Yb₃Pt₄ [R3̄], Pt-site Au (site 1 of 3), sublattice concentration 1/16 by GGA-PBEsol -> density of states within about 0.4 eV of the Fermi level 6.587 states/eV per atom
Ti3SiO [Cmcm] by HSE -> density of states within about 0.4 eV of the Fermi level 0.316 states/eV per atom
Pd₃Ag₂Al [C2/m], neutral Ag-site vacancy (site 3 of 3), periodic cell with 36 atoms by optB88-vdW -> density of states within about 0.4 eV of the Fermi level 0.272 states/eV per atom
La₃NiIn₅ [P31m] by HSE -> density of states within about 0.4 eV of the Fermi level 0.382 states/eV per atom
Zr₃Ti₄N₇ [R3̄m] by TASK -> density of states within about 0.4 eV of the Fermi level 0.358 states/eV per atom
Hf₇Nb₁₃MoW₇C₂₁ [R3] by HSE -> density of states within about 0.4 eV of the Fermi level 0.219 states/eV per atom
Cu3Au-type NbIr₃, Ir-site Mg, sublattice concentration 1/24 by HISS -> density of states within about 0.4 eV of the Fermi level 0.232 states/eV per atom
Y₄ZnGa₃ [Pmm2], Ga-site Si (site 3 of 3), sublattice concentration 1/12 by r2SCAN+SOC -> density of states within about 0.4 eV of the Fermi level 0.796 states/eV per atom
Ni₂Al₉ [P2₁/c], Al-site Zn (site 5 of 5), sublattice concentration 1/36 by HSE -> density of states within about 0.4 eV of the Fermi level 0.269 states/eV per atom
Ag₅Al₃ [P4̄m2] by GGA-PBEsol -> density of states within about 0.4 eV of the Fermi level 0.265 states/eV per atom
AuCu4Zn4 [I4/mmm], Ag substituting for Zn, 1 in 12 by r2SCAN+SOC (remark: doubtful) -> density of states within about 0.4 eV of the Fermi level 0.290 states/eV per atom
NbRh₅Si [P4/mmm], neutral antisite Rh on the Nb sublattice, periodic cell with 28 atoms by r2SCAN+SOC -> density of states within about 0.4 eV of the Fermi level 0.822 states/eV per atom
Ti6PtTe2 [P-62m] by TM -> density of states within about 0.4 eV of the Fermi level 0.830 states/eV per atom
RhCo₈ [I4/mmm], neutral antisite Rh on the Co sublattice (next to 11 Co and 1 Rh), periodic cell with 27 atoms by r²SCAN -> density of states within about 0.4 eV of the Fermi level 0.807 states/eV per atom, spin polarisation near the Fermi level -63.00 %, largest spin moment on one atom 1.982 μB
Fe₆Ga₂B [P31m] by BEEF-vdW -> density of states within about 0.4 eV of the Fermi level 0.694 states/eV per atom, spin polarisation near the Fermi level -46.35 %, largest spin moment on one atom 2.439 μB
ScTi₃Fe₈ [R3m], Fe-site Cr (site 1 of 4), sublattice concentration 1/24 by r²SCAN (remark: doubtful) -> density of states within about 0.4 eV of the Fermi level 0.621 states/eV per atom, spin polarisation near the Fermi level -6.61 %, net spin moment of the cell 37.09 μB, largest spin moment on one atom 2.576 μB